Task: estimate the HSE06 + spin-orbit coupling result for Cd<sub>5</sub>TeS<sub>4</sub> (space group #119).
Answer: intrinsic electrical conductivity in the a direction divided by the relaxation time at 600 K 3.6e-05 ×10¹⁸ per Ω m s and intrinsic σ/τ along c at 600 K 2.7e-05 ×10¹⁸ per Ω m s

Task: estimate the DFT-r2SCAN result for PdPt2Al2 (space group P4/mbm).
Answer: EFG V<sub>zz</sub> (Pt) -9.82 ×10²¹ V/m² and Pt-site field-gradient asymmetry parameter 0.89

Q: What does DFT-HSE06 give for KNdTe<sub>2</sub> (space group #166)?
A: The intrinsic thermopower at 900 K with a scattering rate proportional to the density of states is -64 μV K⁻¹.

Q: What does r2SCAN + spin-orbit coupling give for AuGaCr4S8 (space group F-43m)?
A: The chromium orbital moment m<sub>orb</sub> for S ∥ c is -0.019 Bohr magnetons.

Q: What does DFT-r2SCAN give for the 193Ir Mössbauer spectrum of Co3Ir (space group Pmmn)?
A: The electric quadrupole splitting at the iridium nucleus is 0.13 mm/s, the EFG V<sub>zz</sub> (Ir) is 0.74 ×10²¹ V/m² and the Ir-site field-gradient asymmetry parameter is 0.90.

Task: estimate the r2SCAN+rVV10 result for Au2BiSb (space group R-3m).
Answer: EFG V<sub>zz</sub> (Au) 0.90 ×10²¹ V/m², Au-site field-gradient asymmetry parameter 0.00, Au quadrupolar coupling constant C<sub>Q</sub> (absolute value) 11.9 MHz and highest ν<sub>NQR</sub>(Au) 5.94 MHz

Q: What does DFT-r2SCAN give for CaIrF<sub>6</sub>·2H<sub>2</sub>O (space group #14)?
A: The EFG V<sub>zz</sub> (Ir) is -43.1 ×10²¹ V/m² and the Ir-site field-gradient asymmetry parameter is 0.01.

Q: What does r2SCAN with HSE06 band edges give for K<sub>Ba</sub> in BaSr<sub>4</sub>Au<sub>2</sub>O<sub>8</sub> (space group #139) (in the growth that favours it most) (remark: further charges may be stable)?
A: The defect formation energy at mid-gap is 0.22 eV.

Q: What does r2SCAN+rVV10 with HSE06 band edges give for F-43m InSb(110) on I41/amd GdVO4(100) (remark: 4f levels left out; this method missed its lab check)?
A: The conduction band offset E<sub>c</sub>(InSb) − E<sub>c</sub>(GdVO<sub>4</sub>) is -0.31 eV.

Q: What does DFT-r2SCAN give for MoO<sub>2</sub> (space group #113)?
A: The formation enthalpy is -2.08 eV per atom.
Measurements on MoO2 (P21/c) find a formation enthalpy of -588.7 kJ/mol (298 K).

Task: estimate the r2SCAN + spin-orbit coupling result for Ti<sub>2</sub>FeNiIr<sub>2</sub>In<sub>2</sub> (space group #115).
Answer: iron orbital moment m<sub>orb</sub> for S ∥ c 0.060 Bohr magnetons and orbital moment per Fe atom (M ∥ a) 0.059 Bohr magnetons

Q: What does HSE06 + spin-orbit coupling give for the AlN/In<sub>0.125</sub>Al<sub>0.1875</sub>Ga<sub>0.6875</sub>N interface, strained to GaN (0001) (remark: this method failed a lab check: barrier for holes)?
A: The valence band offset E<sub>v</sub>(AlN) − E<sub>v</sub>(In<sub>0.125</sub>Al<sub>0.1875</sub>Ga<sub>0.6875</sub>N) is -0.506 eV.

Q: What does r2SCAN+rVV10 give for C<sub>7</sub>H<sub>5</sub>N (space group #15)?
A: The ⟨q<sub>Bader</sub>⟩(H) is 0.09 e.

Task: estimate the r2SCAN+U result for SrNi2TeO6 (space group R3).
Answer: Ni root mean square displacement (1D RMSD) at 0 K 0.041 angstrom

Q: What does r2SCAN with HSE06 band edges give for Mg<sub>Sc</sub> in Sc<sub>2</sub>In<sub>4</sub>O<sub>9</sub> (space group #165) (in the growth that favours it most) (remark: further charges may be stable)?
A: The defect formation energy at mid-gap is 0.70 eV.

Q: What does HSE06 + spin-orbit coupling give for the Ga0.9375In0.0625N/Al0.625In0.375N interface, strained to Al0.625In0.375N (0001) (remark: the electron barrier from the first layer into the second missed its lab check)?
A: The conduction band offset E<sub>c</sub>(Al0.625In0.375N) − E<sub>c</sub>(Ga0.9375In0.0625N) is -0.084 eV.

Q: What does r2SCAN with HSE06 band edges give for N<sub>i</sub> in Li<sub>8</sub>N<sub>2</sub>Te (space group #109) (in the growth that favours it most)?
A: The formation energy in the +1 charge state with the Fermi level at the valence band maximum is 0.46 eV.

Task: estimate the DFT-r2SCAN result for Rh<sub>3</sub>PtBi<sub>4</sub> (space group #10).
Answer: EFG V<sub>zz</sub> (Pt) -14.2 ×10²¹ V/m² and Pt-site field-gradient asymmetry parameter 0.01

Task: estimate the r2SCAN+rVV10 result for RbAuPaTe3 (space group Cmcm).
Answer: Au quadrupolar coupling constant C<sub>Q</sub> (absolute value) 65.6 MHz and highest ν<sub>NQR</sub>(Au) 32.8 MHz

Q: What does r2SCAN+rVV10 shifted to the HSE06 gap give for CuAmCl6 (space group C2/m)?
A: The α at 589 nm (direct transitions only) is 9.2 per μm.

Q: What does r2SCAN with HSE06 band edges give for V<sub>Nb</sub> in beta-BiNbO<sub>4</sub> (site 2i at 0.26 0.67 0.18, in the growth that favours it most) (remark: further charges may be stable)?
A: The defect formation energy at mid-gap is 2.36 eV.

Task: estimate the DFT-r2SCAN result for Fe7GaAl4 (space group P-3m1).
Answer: plasma frequency ω<sub>p</sub> 5.37 eV, root mean square (RMS) electron velocity on the Fermi surface 5.42 ×10⁵ m/s, ρλ 12.4 ×10⁻¹⁶ Ω m², lowest Drude plasma frequency 4.63 eV, max. plasma freq. 5.71 eV and ρλ along the most favorable axis 11.2 ×10⁻¹⁶ Ω m²

Q: What does DFT-HSE06 give for K<sub>6</sub>FeF<sub>12</sub> (space group #148)?
A: The computed direct band gap is 2.34 eV.

Task: estimate the r2SCAN + spin-orbit coupling result for NiRhPt<sub>2</sub> (space group #123).
Answer: nickel orbital moment m<sub>orb</sub> for S ∥ c 0.018 Bohr magnetons, rhodium orbital moment m<sub>orb</sub> for S ∥ c 0.060 Bohr magnetons, platinum orbital moment m<sub>orb</sub> for S ∥ c 0.059 Bohr magnetons, orbital moment per Ni atom (M ∥ a) 0.009 Bohr magnetons, orbital moment per Rh atom (M ∥ a) 0.048 Bohr magnetons and orbital moment per Pt atom (M ∥ a) 0.060 Bohr magnetons